We ran HSE06 on a vacancy on the oxygen sublattice in A-type lanthana (charge-state-specific ground-state geometry) (remark: not checked against measurements) and found that its defect relaxation volume in charge state +1 at E_F = E_VBM is 4.6 Å3 and its defect relaxation volume in charge state +1 at E_F = E_CBM is 5.4 Å3.
When [Co(H2O)6]²⁺ + C2H3O2⁻ = [Co(C2H3O2)(H2O)5]⁺ + H2O (aqueous) (ligand, in any protonation state: acetate) is calculated with r2SCAN-D4/SMD//B3LYP-D4 with 12 explicit outer waters (remark: the same calculation in ωB97M-V/SMD missed its lab check; the method's mean absolute error on like measurements is 1.9 log units), the binding constant expressed as log10 K at 25 °C is 2.8.